First-principles data

| Crystal | Symmetry | System | Theory | Remark | Result |
|---|---|---|---|---|---|
| SiS2 | - | atomically thin sheet | DFT (PBE) | doubtful | unit cell dimension b 8.123 Å |
| Ge2Si3 | Cm | substitutional P impurity at the Si site (site 4 of 6), on 1 of 18 sublattice sites | DFT (r2SCAN) | - | unit cell dimension b 3.914 Å; lattice parameter c 9.519 Å; ⟨d⟩ from the doped site to its 4 NNs 2.368 Å; volume change per atom -0.608 % |
| Ta3VO10 | Pm | N substituting for O (site 6 of 10), 10% N | DFT (r2SCAN) | - | unit cell dimension b 3.788 Å; lattice parameter c 12.77 Å; ⟨d⟩ from the doped site to its 2 NNs 1.987 Å |
| Pt4Ni2Si3 | Amm2 | - | DFT (PBE) | doubtful | unit cell dimension b 10.71 Å |
| SnWO5 | Pmc2_1 | - | DFT (r2SCAN) | doubtful | unit cell dimension b 11.83 Å |
| Sn4S3Se5 | P1 | Cl substituting for S (site 3 of 3), 1 in 6 | PBE+D3(BJ) | doubtful | unit cell dimension b 6.566 Å; lattice parameter c 12.36 Å; volume change per atom 0.737 % |
| TaNbO5 | P2/m | - | DFT (r2SCAN) | - | unit cell dimension b 3.557 Å; lattice parameter c 12.16 Å; conventional unit cell angle β 90.02 degrees |
| CdTe | C2 | substitutional Al impurity at the Cd site (site 2 of 2), -1.5% (10-10) epitaxial strain, dopant fraction 1/12 | DFT (PBE) | - | unit cell dimension b 4.535 Å; lattice parameter c 10.28 Å; ⟨d⟩ from the doped site to its 4 NNs 2.775 Å; volume change per atom -0.563 % |
| GeSe | - | atomically thin sheet | DFT (PBE) | doubtful | unit cell dimension b 4.296 Å |
| AuCuO | Cmme | substitutional Hg impurity at the Cu site, on 1 of 8 sublattice sites | DFT (PBEsol) | - | unit cell dimension b 6.346 Å; lattice parameter c 4.511 Å |
| W2SSe3 | Pmn2_1 | substitutional Sb impurity at the Se site (site 1 of 3), Sb doping level: 8.33% | PBE+D3(BJ) | doubtful | unit cell dimension b 12.72 Å |
| GeSi3O8 | Cmmm | substitutional P impurity at the O site (site 1 of 3), on 1 of 16 sublattice sites | DFT (PBEsol) | doubtful | unit cell dimension b 6.393 Å |
| Ti3NiSi4 | Pm | - | DFT (r2SCAN) | doubtful | unit cell dimension b 3.777 Å; lattice parameter c 6.171 Å |
| NaCuO2 | C2/m | substitutional F impurity at the O site, F doping level: 25% | DFT (PBE) | - | unit cell dimension b 2.837 Å; lattice parameter c 6.177 Å; ⟨d⟩ from the doped site to its 2 NNs 2.047 Å |
| Te2Se | C2 | - | r2SCAN+D3(BJ) | - | unit cell dimension b 4.457 Å; lattice parameter c 5.630 Å; density 5.921 g/cm^3; mean nearest-neighbour distance 2.640 Å; average bond length from Se to its 2 closest atoms 2.640 Å; average bond length from Te to its 2 closest atoms 2.734 Å |
| Ga2Al3As5 | Cm | Ge substituting for Ga (site 1 of 2), 1 in 6 | DFT (r2SCAN) | - | unit cell dimension b 4.031 Å; ⟨d⟩ from the doped site to its 4 NNs 2.514 Å; volume change per atom 0.988 % |